Na(CH4ON2)Cl·H2O in No. 5, electron carriers by r2SCAN+SOC -> thermoelectric power (TEP) at 600 K with doping of 1e+18 per cubic centimetre -513 uV/K, thermoelectric power (TEP) at 600 K with doping of 1e+19 per cubic centimetre -317 uV/K, thermoelectric power (TEP) at 600 K with doping of 1e+20 per cubic centimetre -139 uV/K
arsenopyrite-type RuSbS, electron carriers by r2SCAN+SOC (remark: The undoped crystal's own electrons and holes change the coefficient by 10 μV/K or more up to 10¹⁹ per cm³ at 900 K, and the second set's often at heavier doping and lower temperature too. Those values hang on the gap, and on giving electrons and holes the same relaxation time. r2SCAN usually makes a gap too narrow. HSE06 gives these bands a gap of 1.49 eV) -> thermoelectric power (TEP) at 600 K with doping of 1e+18 per cubic centimetre -746 uV/K, thermoelectric power (TEP) at 600 K with doping of 1e+19 per cubic centimetre -549 uV/K, thermoelectric power (TEP) at 600 K with doping of 1e+20 per cubic centimetre -356 uV/K, thermoelectric power (TEP) at 600 K with doping of 1e+21 per cubic centimetre -188 uV/K
Sr3LaP3 in P213, electrons by r2SCAN+SOC -> thermoelectric power (TEP) at 600 K with doping of 1e+18 per cubic centimetre -703 uV/K, thermoelectric power (TEP) at 600 K with doping of 1e+19 per cubic centimetre -505 uV/K, thermoelectric power (TEP) at 600 K with doping of 1e+20 per cubic centimetre -312 uV/K, thermoelectric power (TEP) at 600 K with doping of 1e+21 per cubic centimetre -145 uV/K
Ba4Hf3O10 in No. 139, electron carriers by HSE06+SOC -> thermoelectric power (TEP) at 600 K with doping of 1e+18 per cubic centimetre -629 uV/K, thermoelectric power (TEP) at 600 K with doping of 1e+19 per cubic centimetre -432 uV/K, thermoelectric power (TEP) at 600 K with doping of 1e+20 per cubic centimetre -249 uV/K, thermoelectric power (TEP) at 600 K with doping of 1e+21 per cubic centimetre -86 uV/K
SrVO2(PO4) in No. 14, electron carriers by r2SCAN+SOC (remark: The electrons are so heavy that they may hop rather than move in bands, which the calculation assumes) -> thermoelectric power (TEP) at 600 K with doping of 1e+18 per cubic centimetre -780 uV/K, thermoelectric power (TEP) at 600 K with doping of 1e+19 per cubic centimetre -582 uV/K, thermoelectric power (TEP) at 600 K with doping of 1e+20 per cubic centimetre -383 uV/K, thermoelectric power (TEP) at 600 K with doping of 1e+21 per cubic centimetre -183 uV/K
Ba2LaAg5S6 in No. 12, electron carriers by HSE06+SOC -> thermoelectric power (TEP) at 600 K with doping of 1e+18 per cubic centimetre -552 uV/K, thermoelectric power (TEP) at 600 K with doping of 1e+19 per cubic centimetre -355 uV/K, thermoelectric power (TEP) at 600 K with doping of 1e+20 per cubic centimetre -165 uV/K, thermoelectric power (TEP) at 600 K with doping of 1e+21 per cubic centimetre -35 uV/K
PdAu2F6 in No. 2, hole carriers by r2SCAN+SOC (remark: The undoped crystal's own electrons and holes change the coefficient by 10 μV/K or more up to 10²⁰ per cm³ at 600 K and up to 10²¹ at 900 K, and the second set's often at heavier doping and lower temperature too. Those values, of which some even have their sign reversed, hang on the gap, and on giving electrons and holes the same relaxation time. r2SCAN usually makes a gap too narrow. HSE06 gives these bands a gap of 1.90 eV; The holes are so heavy that they may hop rather than move in bands, which the calculation assumes) -> thermoelectric power (TEP) at 600 K with doping of 1e+18 per cubic centimetre -393 uV/K, thermoelectric power (TEP) at 600 K with doping of 1e+19 per cubic centimetre -195 uV/K, thermoelectric power (TEP) at 600 K with doping of 1e+20 per cubic centimetre 366 uV/K, thermoelectric power (TEP) at 600 K with doping of 1e+21 per cubic centimetre 209 uV/K
Ca3MoO6 in No. 12, hole carriers by r2SCAN+SOC (remark: The holes are so heavy that they may hop rather than move in bands, which the calculation assumes) -> thermoelectric power (TEP) at 600 K with doping of 1e+18 per cubic centimetre 865 uV/K, thermoelectric power (TEP) at 600 K with doping of 1e+19 per cubic centimetre 667 uV/K, thermoelectric power (TEP) at 600 K with doping of 1e+20 per cubic centimetre 469 uV/K, thermoelectric power (TEP) at 600 K with doping of 1e+21 per cubic centimetre 270 uV/K